r2SCAN+rVV10 gives the (01-12) facet of cesium yttrium bromide (Cs3Y2Br9) (R-3c) (terminated by Br over Cs, from the bulk band edges) an ionization energy of 7.10 eV.
r2SCAN+U+rVV10 gives the (10-10) surface of Rb3W2Cl9 (P63/mmc) (ending in half a plane of RbCl over 2 Cl, from the bulk band edges) an ionization energy of 5.69 eV.
r2SCAN+rVV10 gives the (10-11) surface of Rb4CaBr6 (R-3c) (ending in Br over 2 Rb, from the bulk band edges) an ionization energy of 5.98 eV.
r2SCAN meta-GGA predicts that the (110) facet of Hf3GeO8 (P-43m) (terminated by 2 O over 2 Hf, from the bulk band edges) has an ionization energy of 7.09 eV.
HSE06 hybrid DFT predicts that the (001) facet of cesium uranium vanadium oxide (CsUVO6) (P2_1/c) (terminated by O over O and U, from the bulk band edges) has an ionization energy of 7.10 eV.
r2SCAN meta-GGA gives the (001) facet of orthorhombic LaInO3 (terminated by 2 O over O, from the bulk band edges) an ionization energy of 5.80 eV.
HSE06 hybrid DFT predicts that the (001) facet of double perovskite Sr2NiUO6 (terminated by Sr2O2 over 2 O, from the bulk band edges) has an ionization energy of 4.53 eV.
r2SCAN+rVV10 predicts that the (1-12) facet of C2H5CdN3O5S (P-1) (terminated by O over HO, from the bulk band edges) has an ionization energy of 7.21 eV.
HSE06 hybrid DFT predicts that the (010) facet of beta-MnB4O7 (terminated by O over 2 B, Mn, 4 O and 2 O, from the bulk band edges) has an ionization energy of 6.88 eV.
HSE06 hybrid DFT gives the (111) surface of Li2O (Fm-3m) (ending in Li over O, from the bulk band edges) an ionization energy of 4.78 eV.
r2SCAN+U predicts that the (1-11) facet of SnW3(PO4)6 (P1) (terminated by O over O and O, from the bulk band edges) has an ionization energy of 7.38 eV.
r2SCAN+U gives the (001) surface of Ca2MnFeO5 (Pnma) (ending in 2 O over O, from the bulk band edges) an ionization energy of 5.50 eV.
r2SCAN meta-GGA predicts that the (11-20) facet of CaTiTeO6 (P312) (terminated by 2 O over O, from the bulk band edges) has an ionization energy of 7.97 eV.
HSE06 hybrid DFT gives the (31-1) facet of C6H8MnO4 (C2/c) (terminated by H (out of HCO) over O (out of H2O), H, H (out of HC), C (out of HC), 2 H (out of H2O), C, H, CO (out of HCO) and MnHC2, from the bulk band edges) an ionization energy of 6.65 eV.
HSE06 hybrid DFT predicts that the (101) facet of Cd2Zn2Te3Se (C2) (terminated by Cd2Zn2Te3Se over Cd2Zn2Te3Se, from the bulk band edges) has an ionization energy of 5.77 eV.
HSE06 hybrid DFT gives the (101) surface of MgFeCrO4 (Imma) (ending in half a plane of Fe over Mg, from the bulk band edges) an ionization energy of 4.74 eV.